MgPbSe2 [C2/m]; r2SCAN meta-GGA; mean atomic volume: 25.1 Å3/atom
C14H18Br2N2Pd [P-1], at 6 GPa; HSE06+D3(BJ) (remark: doubtful); hole eff. mass (directional harmonic avg.): 3.640 m₀
SC16 GaAs, -4.5% [111] uniaxial strain, lateral dimensions fixed; r2SCAN meta-GGA; computed band gap: 0.00 eV [expt.: unstrained GaAs (sphalerite, F-43m): band gap = 1.43 eV (at Γ)]
normal spinel MgAl2O4, -1.5% (110) biaxial strain, out-of-plane dimension fixed; HSE06 hybrid DFT; computed band gap: 7.46 eV
CsLaSn2O6 [P4/mmm], -1.5% uniaxial strain along [001]; r2SCAN meta-GGA; mean transverse strain ε_trans: 0.384 %
PdCo4 [C2/m]; EAM (force field) (remark: without LO-TO splitting); maximum zone-center phonon frequency (no LO-TO splitting): 276 cm-1
MnAg2Ga [P4/mmm], same cell size and shape as MnCu2Ga; PBEsol+DMFT; largest paramagnetic-state d-shell local moment at long times: 2.663 μ_B; max. instantaneous d moment: 3.005 μ_B
PtSi [C2/m]; r2SCAN meta-GGA; crystallographic density Dx: 11.76 g/cm^3; average nearest-neighbor distance: 2.397 Å; a-axis length: 13.51 Å; cell length b: 3.569 Å; lattice parameter c: 5.591 Å; conventional-cell β: 110.8 degrees [expt.: PtSi (orthorhombic, Pnma): density = 12.4 g/cm³ (298 K)]
Ni3Ag2Cu2 [C2/m]; SOGGA (remark: doubtful: it includes the strain energy of another functional's geometry); formation energy per atom: 0.12 eV atom⁻¹
Y8CoAg2 [C2/m], +1.5% uniaxial strain along [001]; r2SCAN meta-GGA; mean atomic volume: 27.0 Å3/atom
Zn6NSbBi2 [Fm-3m]; PET-OMat-S (machine-learned potential) (remark: without LO-TO splitting); maximum zone-center phonon frequency (no LO-TO splitting): 358 cm-1
CsZn2I5 [C2]; DFT (PBEsol) (remark: doubtful); hole eff. mass (directional harmonic avg.): 0.804 m₀
HgIrLi2 [I4/mmm]; DFT (PBEsol) (remark: doubtful); mean Fermi speed: 6.165 10⁵ m/s
CrRh4RuAl2 [P4/mmm]; SevenNet-l3i5 (machine-learned potential) (remark: without LO-TO splitting); maximum zone-center phonon frequency (no LO-TO splitting): 322 cm-1
ordered LiLuPdSi0.5Ge0.5 [R3m]; HSE06 hybrid DFT; formation energy per atom: -0.82 eV atom⁻¹
MgMoN2 [P63/mmc]; r2SCAN meta-GGA; computed band gap: 0.85 eV
La3TaS7 [Cmcm], +3% biaxial strain in the (001) plane, other dimensions held; r2SCAN meta-GGA; E(ε) − E(0): 19.22 meV/atom; average in-plane normal stress (+ tensile, − compressive): 4.040 GPa
MgVN2 [R-3m], ferromagnetic; DFT (PBEsol); elastic stiffness coefficient c13: 118.1 GPa; elastic stiffness coefficient c33: 465.6 GPa; elastic stiffness coefficient c44: 150.5 GPa; highest spin magnetic moment among all atomic sites: 0.218 μ_B; Hill-averaged Poisson ratio: 0.202; aggregate compressional wave velocity VP: 9.750 km s⁻¹
In5N2As3 [R3m]; SCAN+rVV10; density of electronic states g(E) within roughly 0.2 eV on either side of the Fermi level: 0.094 states/eV per atom
K2AgAuSe2 [C2/m]; r2SCAN meta-GGA; K0: 18 GPa
Ti3MoRu3Co [P4mm], (100) in-plane biaxial strain of +1%; DFT-LDA; magnetic moment: 0.14 μ_B/atom
TiGa7 [Fm-3m], -1% biaxial strain in the (001) plane; DFT (PBEsol); density of electronic states g(E) within roughly 0.2 eV on either side of the Fermi level: 0.524 states/eV per atom; E(ε) − E(0): 1.220 meV/atom; average in-plane normal stress (+ tensile, − compressive): -0.962 GPa
Ag2MoBr6 [R-3]; PET-OMat-S (machine-learned potential) (remark: doubtful: it includes the strain energy of another functional's geometry); formation energy per atom: -0.57 eV atom⁻¹
Sr2CuSb [Fm-3m]; PET-OMat-S (machine-learned potential); K0: 33 GPa